| formula | symmetry | theory | volume [Å³ per atom] |
|---|---|---|---|
| KNaPb2Br6 | R3 | PET-OMat-S+D3(BJ) (machine-learned potential) | 35.4 |
| tetragonal Zr$_{3}$Te | P4/mmm | PBEsol | 24.4 |
| orthorhombic TaNb$_{2}$Cr$_{2}$Mo | Cmmm | HSE12 | 15.3 |
| cubic Ca$_{2}$FeWO$_{6}$ | Fm-3m | PBEsol | 11.8 |
| tetragonal TiGaSb | P4/nmm | HSE06 | 19.0 |
| orthorhombic MgScGaS$_{4}$ | Imma | PET-OMAD-S (machine-learned potential) | 19.8 |
| LiMgGaO3 | Imm2 | PBEsol | 8.9 |
| orthorhombic Sc$_{3}$TaO$_{7}$ | C222$_{1}$ | PBEsol | 11.5 |
| orthorhombic TaW$_{4}$Ru | Cmm2 | PBEsol | 15.6 |
| AlIn3O4Cl4 | Fmm2 | r²SCAN+D3(BJ) | 18.3 |
| tetragonal La$_{2}$YSn | P4/mmm | PBEsol | 29.0 |
| CaZn2SiAs | I4mm | PET-OMat-S (machine-learned potential) | 19.8 |